Computed values

amorphous indium gallium zinc oxide with an atomic ratio of In:Ga:Zn = 1:3:6, O atom (bonded to 2 Ga and 1 Zn; 3.45 Å from the defect) at an O vacancy (charge +2; the missing O was bonded to 1 In and 3 Zn; nearest metals Zn at 2.2 Å, Zn at 2.2 Å, Zn at 2.3 Å, In at 2.4 Å and Zn at 3.0 Å) by r2SCAN meta-GGA (remark: such values missed their lab check; a learned potential made the glass; includes a lasting rearrangement of the glass; the sign means little, as η is near 1) → C_Q(¹⁷O) 5.34 MHz, asymmetry η<sub>Q</sub> of the quadrupole coupling tensor 0.97
Ca,Ta-codoped polar orthorhombic HfO<sub>2</sub> (Pca2₁) with 3.12% Ca and 6.25% Ta on the cation sites, stress-free, one quasi-random Hf29Ta2CaO64 cell by r2SCAN+rVV10 (remark: not checked against measurements) → mean high-frequency relative permittivity 4.77
C on Si's site with added H near the interface of nitrided SiO2 on 4H-SiC(11-20), 6.8 Å into the 4H-SiC from interface 1 by HSE06 hybrid DFT (remark: one site in one model; the passivant doesn't stay bonded at the defect; this method missed its lab check) → Fermi level above the 4H-SiC VBM at which charge states +1 and 0 have equal formation energy 1.49 eV, Fermi level above the 4H-SiC VBM at which charge states 0 and -1 have equal formation energy 2.63 eV
Ru [P63/mmc], solute Co on the (0001) surface, unreconstructed, with the B step (close-packed, with a triangular microfacet), on the vicinal (01-19) surface with terraces 10.5 Å wide on average, between A and B steps in turn, one Co per 8.1 Å of step, with Co in place of a top-layer Ru atom in the terrace's middle by DFT (PBEsol) (remark: converged only to about 0.04 eV) → change in work function (Φ − Φ<sub>clean</sub>) 0.00 eV
bare Ag(111), ordered monolayer of the phosphonic acid C11H23O3P (R-PO(OH)2 → RPO3H* + ½ H2, R = undec-10-enyl), 3.97 molecules per nm², 2 per cell by r2SCAN+rVV10 on rev-vdW-DF2 geometries (remark: this kind of calculation missed its lab check; such changes were mostly too negative) → change in work function after coating (Δφ) -0.17 eV
Nb on W's site beside P on Se's site in free-standing monolayer 2H-WSe2 by dielectric-dependent range-separated hybrid r2SCAN → favoured charge state q for E<sub>F</sub> in the middle of the gap -1 e, most positive stable charge state 0.00 e, lowest accessible stable charge state q -2 e
uncovered MgO(100) substrate, one impact of a neutral 15 eV Ar atom, incident along the normal, on a line that passes 1.09 Å from O at the top and 1.11 Å from Mg at the top, slab at 0 K by r2SCAN molecular dynamics (remark: one trajectory, not a mean) → maximum depth d<sub>max</sub> of Ar below the topmost host atom (negative above it) -0.85 Å, smallest projectile–Mg internuclear distance during the collision 1.78 Å, smallest projectile–O internuclear distance during the collision 1.93 Å
decomposition of *HCOOH to *HCO and *OH on PF<sub>3</sub>-modified Rh(111) (PF<sub>3</sub> coverage 3.0 nm⁻²), 1.01 nm² cell by harmonic transition-state theory on optB88-vdW//rev-vdW-DF2 (remark: the same calculation in rev-vdW-DF2 missed its lab check on clean surfaces' barriers; the barrier may be too high, as the path starts above the reactants' lowest state) → log10 of the rate constant of the forward reaction in s⁻¹ at 200 °C 6.3, log10 of the rate constant of the forward reaction in s⁻¹ at 300 °C 7.3, log10 of the rate constant of the forward reaction in s⁻¹ at 400 °C 8.0, base-10 logarithm of the per-site reverse rate constant in s⁻¹ at 300 °C and unit coverages 7.7
2H-MoS2 [P63/mmc], O on S's site next to O on S's site, 2H polytype, at the measured lattice, charge 0, D3h symmetry, local vibrational mode: the 2nd highest of 4, shared by the defect's O and O by r2SCAN meta-GGA → ¹⁶O → ¹⁸O isotope shift of the harmonic frequency (both defect O atoms substituted) -18.7 1/cm
a-GaZnO (Ga:Zn = 1:2), mean spectrum of 8 random O atoms, defect-free, quenched sample 6, 1 eV broadening, energy scale calibrated to ZnO's measured peak by LAK with a full core hole on r2SCAN geometries (remark: such values missed their lab check; a learned potential made the glass) → O K-edge absorption onset at a cross section of 0.25 Mb 532.27 eV, E<sub>centroid</sub> (O K-edge XAS, 528–548 eV) 538.55 eV, E<sub>peak</sub> of the O K-edge absorption (single peak) 535.0 eV
Li diffusion along the coincidence interface of Rh(111) with Al-terminated α-Al<sub>2</sub>O<sub>3</sub>(0001), matched at 3:1 surface cells, rotated by 30°, Al2O3 strained by -2.2% and -2.2% by DFT (PBEsol) (remark: the same calculation in r2SCAN missed its lab check; an idealized interface; the cell's two interfaces act on each other across the thin layer) → activation energy Q for diffusion parallel to [-101], incl. any defect formation 1.15 eV, activation energy Q for diffusion parallel to [1-21], incl. any defect formation 1.15 eV, change in diffusion activation energy from bulk to boundary (direction of lowest activation energy) -2.64 eV, ΔQ + E<sub>seg</sub> for the direction of lowest activation energy, with ΔQ = Q<sub>gb</sub> − Q<sub>bulk</sub> -3.44 eV
amorphous indium gallium zinc oxide with an atomic ratio of In:Ga:Zn = 3:1:1, O atom (bonded to 1 In, 1 Ga and 1 Zn; 3.27 Å from the defect) at interstitial H (charge -1; as a hydroxyl; nearest metals In at 2.7 Å, In at 2.7 Å, In at 2.7 Å, In at 2.8 Å and Ga at 3.1 Å) by LAK on r2SCAN geometries (remark: such values missed their lab check; a learned potential made the glass; metals trap two of the electrons, and in HSE06 such forms are almost never as stable as charge +1; includes a lasting rearrangement of the glass) → C_Q(¹⁷O) 4.95 MHz
a free-standing (001) film of 6 cation layers cut from monoclinic (P21/c) Hf0.5Zr0.5O2, Hf and Zr in alternate planes, 2×1 cell, bare, doped with 2 Dy for Hf and 1 O vacancy per 53 Å² cell, dopants in the outermost cation layer at the face with the lower vacuum level before doping by r2SCAN+rVV10 (remark: not checked against measurements) → E<sub>sol</sub> per Dy (bixbyite Dy<sub>2</sub>O<sub>3</sub> → monoclinic HfO<sub>2</sub>) -0.222 eV per Dy, change in the vacuum-level step ΔE<sub>vac</sub> due to doping (high-E<sub>vac</sub> minus low-E<sub>vac</sub> surface, labeled before doping) 0.65 eV
NH<sub>2</sub>- and NH-covered beta-phase Si<sub>3</sub>N<sub>4</sub>(0001) (6.0 and 6.0 per nm², respectively), N atom (in C4H12N2Si; bonded to 2 C and Si; N-C 1.38 to 1.45 Å, N-Si 1.75 Å) of the adsorbed product of the step N-SiH(NMe2)2* + H → N-SiH(NMe2)(NMeCH2)* + H2 (earlier: SiH(NMe2)3 binds at N-H and loses NMe2 as HNMe2), coverage 0.67 per nm² by HSE06 ΔSCF on r2SCAN+rVV10 geometries (remark: its lab check passed, but had no case like this; the product may have lower forms) → N 1s binding energy (referenced to the vacuum level of the adsorbate-free surface, calibrated to one measured line) 403.05 eV, E<sub>B</sub>(N 1s) − E<sub>B</sub>(substrate N 1s) 2.61 eV
Te(PO<sub>4</sub>)(OH)<sub>5</sub>²⁻ ion in water solution, octahedral, singlet, ligand bound by 1 phosphoryl O; ligand, in any protonation state: phosphate by B3LYP-D4/C-PCM with no outer waters → highest harmonic frequency 3739 1/cm
reaction SiH<sub>3</sub>N(CH<sub>3</sub>)<sub>2</sub>* → N(CH<sub>3</sub>)<sub>2</sub>* + SiH<sub>3</sub>* on Si-terminated CoSi<sub>2</sub>(111) whose surface already holds 3.6 CO per nm², 1.12 nm² cell by harmonic transition-state theory on RPBE//rev-vdW-DF2 (remark: a lower path may have been missed; may be too fast, as any rise to the separated fragments isn't counted; the reactant is unbound in this method, so this means little) → log10 of the rate constant of the forward reaction in s⁻¹ at 200 °C 4.0, log10 of the rate constant of the forward reaction in s⁻¹ at 300 °C 5.4, log10 of the rate constant of the forward reaction in s⁻¹ at 400 °C 6.4